DFT results

gas-phase Br-loss channel [ZrCl₂Br₂]⁺ → [ZrCl₂Br]⁺ + Br | ωB97M-V//ωB97X-D3(BJ) (remark: not checked against measurements) | dissociation energy at 0 K: 1.47 eV
the gas-phase dissociation SiFBr2I⁺ → SiFBr2 + I⁺ | ωB97M-V//ωB97X-D3(BJ) (remark: not checked against measurements) | dissociation energy at 0 K: 3.53 eV
the gas-phase dissociation GaMe(OtBu)⁺ → Ga(OtBu)⁺ + CH3 | ωB97M-V//ωB97X-D3(BJ) (remark: not checked against measurements) | dissociation energy at 0 K: 3.38 eV
gas-phase dissociation MoCp2F2⁻ (rearranged) → MoCp2F⁻ + F | ωB97M-V//ωB97X-D3(BJ) (remark: not checked against measurements) | dissociation energy at 0 K: 4.29 eV
gas-phase dissociation MoCp2Cl2⁻ (in loosely held pieces) → MoCp2Cl + Cl⁻ | ωB97M-V//ωB97X-D3(BJ) (remark: not checked against measurements) | dissociation energy at 0 K: 0.97 eV
the gas-phase dissociation SbHCl2⁻ → SbCl2 + H⁻ | ωB97M-V//ωB97X-D3(BJ) (remark: not checked against measurements) | dissociation energy at 0 K: 3.64 eV
anion dissociation (YCl₃(CO)⁻ → YCl₂(CO)⁻ + Cl, gas phase) | ωB97M-V//ωB97X-D3(BJ) (remark: not checked against measurements) | dissociation energy at 0 K: 5.74 eV
the gas-phase dissociation SiCpF2⁻ (rearranged) → SiCpF⁻ (rearranged) + F | ωB97M-V//ωB97X-D3(BJ) (remark: not checked against measurements) | dissociation energy at 0 K: 6.52 eV